Simulation summary

Formula & Symmetry & System & Functional & Remark & Result \\
\hline
an O vacancy with added N near the interface of amorphous Al2O3 on bixbyite In2O3(001) & - & 1.2 Å into the amorphous Al2O3 from interface 1 & HSE06 & one site in one model; shallow levels aren't counted; the passivant doesn't stay bonded at the defect; includes a wider rearrangement of the stack; a more oxidized form may be more stable & thermodynamically stable charge state q at E$_{F}$ = E$_{v}$ of bixbyite In$_{2}$O$_{3}$ 5 e \\
Pt(111), with a quarter layer of O in fcc hollows (2×2) & - & C atom (in C5H5; bonded to H and 2 C; one of 2 alike) of the adsorbed product of the step RuCp2 → Ru(C5H5)* + C5H5*, coverage 0.94 per nm² & PBEsol ΔSCF on r²SCAN+rVV10 geometries & not checked against measurements; the program warned about the relaxation's electronic state; the product may have lower forms & work-function-corrected C 1s BE shift (adsorbate-free surface Φ added) relative to C bonded to H, 2 C and Ru in gas-phase Ru(C5H5)2 -0.81 eV \\
amorphous indium-zinc oxide (1:2 In:Zn) & - & O atom (neighbours Zn at 1.94 Å (which has 4 O), Zn at 1.96 Å (3 O), In at 2.26 Å (5 O), In at 2.32 Å (6 O); 2.61 Å from the defect) at an O vacancy holding one H (charge +1; as H on metal; the missing O was bonded to 4 Zn; nearest metals Zn at 1.9 Å, Zn at 1.9 Å, Zn at 2.0 Å, Zn at 2.5 Å and Zn at 3.5 Å) & LAK ΔSCF on r²SCAN geometries & not checked against measurements; a learned potential made the glass; without the cell's charged background, about 0.2 eV higher per unit of positive charge & XPS chemical shift ΔE$_{b}$ of the O 1s level relative to its mean in the defect-free film 0.18 eV \\
cubic zinc-blende GaN with 16.7% of the cations substituted by Mg and 16.7% by Ge & - & fully relaxed, single Ga$_{32}$Mg$_{8}$Ge$_{8}$N$_{48}$ SQS & HSE06 on r²SCAN+rVV10 geometries & not checked against measurements & energy difference from the wurtzite phase, E − E$_{wurtzite}$ 5.7 meV per formula unit \\
α-SnO & P4/nmm, No. 129 & Y replacing Sn, q = +1 & r2SCAN & such values missed their lab check, which had only other elements & Sn 3d binding-energy shift from the defect-free crystal in the initial-state approximation (average of 4 atoms 3.5 Å from the defect center) 0.17 eV; Sn 3d binding-energy shift from the defect-free crystal in the initial-state approximation (average of 4 atoms 3.8 Å from the defect center) 0.34 eV; Sn 3d binding-energy shift from the defect-free crystal in the initial-state approximation (average of 3 atoms 3.9 Å from the defect center) 0.13 eV \\
amorphous multicomponent oxide with In, Ga and Zn cations in a mole ratio of 5:1:3 & - & O atom (bonded to 1 In and 2 Zn; 3.85 Å from the defect) at an O vacancy holding two H (charge +2; as one H on metal and a hydroxyl; the missing O was bonded to 2 In, 1 Ga and 1 Zn; nearest metals In at 2.2 Å, Zn at 2.2 Å, In at 2.3 Å, Ga at 2.3 Å and In at 3.4 Å) & LAK on r²SCAN geometries & such values missed their lab check; a learned potential made the glass; the sign means little, as η is near 1 & nuclear quadrupole coupling constant C_Q of ¹⁷O -2.79 MHz \\
cubic C & Fd-3m, No. 227 & Be-N pair ($\mathrm{Be_{C}}$–$\mathrm{N_{C}}$), defect charge +1, total spin 1, approximate point group C3v & HSE06 & such values missed their lab check; not corrected for spin contamination & electron spin dipole-dipole part of the fine-structure parameter D 2179 MHz; magnitude of the transverse zero-field splitting from dipolar spin-spin coupling alone 0.00 MHz \\
wurtzite GaN & - & Cd-Mn pair ($\mathrm{Cd_{Ga}}$–$\mathrm{Mn_{Ga}}$), q = 0, S = 3/2, approximate Cs symmetry & r²SCAN on HSE06 geometries & - & net unpaired spin on all cadmium atoms combined 0.00 electrons; net unpaired spin on all gallium atoms combined 0.12 electrons; net unpaired spin on all manganese atoms combined 2.89 electrons; net unpaired spin on all nitrogen atoms combined -0.01 electrons \\